First-principles data

TiV2NbSi8 in Pmm2, +2% biaxial strain in the (001) plane, other dimensions held by DFT-PBEsol -> electronic DOS in a window of about ±0.4 eV centered on the Fermi energy 0.567 states/eV per atom
monoclinic V5P4Br4 in Cm, No. 8, +2% biaxial strain in the (001) plane by DFT (LDA) -> electronic DOS in a window of about ±0.4 eV centered on the Fermi energy 0.545 states/eV per atom, E_strained − E_unstrained 5.191 meV per atom, average in-plane normal stress (+ tensile, − compressive) 2.370 GPa